r2SCAN predicts that the (100) facet of Pt2FeZr5 [Pbam] (thickness t = 10.7 Å) has a work function of 3.07 eV.

HSE06 predicts that the (11-20) facet of Sn2V [P6422] (thickness t = 11.3 Å) (remark: doubtful) has a work function of 3.97 eV.

WC gives the (001) facet of RuV3 [Cmcm] (thickness t = 8.4 Å) a work function of 4.38 eV.

r2SCAN gives the (110) facet of CuNi2Sb [Fm-3m] (thickness t = 6.3 Å) a work function of 4.65 eV.